Computed values

[r2SCAN meta-GGA] AgPt5P2 (space group Immm, orthorhombic): volume per atom = 15.9 Å³/atom
[r2SCAN meta-GGA] Zn8Ba3 (space group Immm, orthorhombic): imaginary part of the dielectric constant due to interband transitions at 0.5 eV = 80, imaginary part of the dielectric constant due to interband transitions at 0.75 eV = 56, imaginary part of the dielectric constant due to interband transitions at 1 eV = 41, imaginary part of the dielectric constant due to interband transitions at 1.25 eV = 32, imaginary part of the dielectric constant due to interband transitions at 1.5 eV = 19, imaginary part of the dielectric constant due to interband transitions at 2 eV = 11
[r2SCAN meta-GGA] MnSc2PuO8 (space group Cmmm): DOS effective mass md* of the conduction band = 1.0 m₀, conduction band effective density of states Nc at 300 K = 2.6e+19 cm⁻³, energy distance to the next-lowest conduction band with the same spin orientation = 0.30 eV, separation between the spin-up and spin-down conduction band minima = 0.75 eV, hole effective mass = 3.1 m₀, hole DOS effective mass = 6.9 m₀
[r2SCAN meta-GGA] AlGaPt6 (space group P4/mmm, tetragonal): 400–700 nm absorption cross section per volume of a sphere in water in the small-particle limit = 9.0 μm²/μm³, 700–1350 nm absorption cross section per volume of a sphere in water in the small-particle limit = 3.3 μm²/μm³
[r2SCAN+U+rVV10 shifted to the HSE06 gap] VCs2Br4F2 (space group C2/m, monoclinic): refractive index n (λ → ∞) = 1.88, ε_inf = 3.52, index of refraction at 589 nm = 1.98, long-wavelength birefringence = 0.178, birefringence value (Δn) at λ = 589 nm = 0.258, energy at which direct absorption first reaches 1 per micrometre = 2.48 eV
[r2SCAN+rVV10] ZrCa6Se8 (space group Fm-3m, cubic): conduction-band effective mass = 0.84 m₀
[r2SCAN meta-GGA] In4Pd2Ir (space group I4/mmm, tetragonal): 450 nm reflectance = 45 %, 550 nm reflectance = 43 %, 633 nm reflectance = 42 %, 650 nm reflectance = 43 %
[r2SCAN meta-GGA] germanium diphosphide (space group Pa-3, cubic): color coordinate L* = 76, CIE a* = 4, b* coordinate in CIELAB colour space = -1, CIELAB chroma = 4
[r2SCAN+rVV10 shifted to the HSE06 gap] CeCsGeS4 (space group P21/m, monoclinic): refractive index (589 nm, 32° from c) = 2.04, real part of the refractive index for E ∥ b at 589 nm = 2.07, index of refraction at 589 nm along a principal axis tilted 13° from a = 2.11
[r2SCAN meta-GGA] InAgLa4 (space group P4/mmm, tetragonal): D(EF) = 0.78 per eV per atom
[r2SCAN shifted to the HSE06 gap] HfMgNa2Se4 (space group P2/m, monoclinic): theoretical blueshift of the absorption onset from the bandgap = 0.05 eV, energy at which direct absorption first reaches 10 per micrometre = 3.10 eV, direct absorption coefficient at 589 nm = 3.6 per μm, ideal PCE at 0.5 μm absorber thickness (direct transitions only) = 23.9 %
[r2SCAN meta-GGA] OsRuTiGe (space group F-43m, cubic): theoretical bandgap energy = 0.05 eV
[r2SCAN+rVV10] Bi4Cd2YbSr (space group I4mm, tetragonal): real part of the dielectric function at 633 nm = 10, dielectric loss factor ε″ at 633 nm wavelength = 17
[r2SCAN meta-GGA] Ga6Ru5Fe (space group Immm, orthorhombic): heat of formation = -0.32 eV/atom
[r2SCAN meta-GGA] GaZn5 (space group P4/mmm, tetragonal): width of the energy range where the principal components of Re ε differ in sign = 0.00 eV, interband ε2 averaged over 800–2500 nm = 72
[r2SCAN meta-GGA] CaY2CSb (space group P4/mmm): mean Bader basin volume V_Bader of Ca = 13.9 Å3, mean Bader basin volume V_Bader of Y = 17.4 Å3, mean Bader basin volume V_Bader of C = 20.6 Å3, mean Bader basin volume V_Bader of Sb = 48.1 Å3